DFT results

[r2SCAN+rVV10] initially clean W(100) after adsorption of 30.0 F atoms per nm², 0.80 nm^2 surface supercell (remark: a rebuilt layer, which a real surface needn't reach; from a provisional projection; r2SCAN+rVV10's magnetism here may be an artefact): mean ICOHP of the intact back bonds to W before the modification (surface W bonded to 1 F of the added atoms) = -2.39 eV, mean ICOHP of the intact back bonds to W after the modification (surface W bonded to 1 F of the added atoms) = -2.36 eV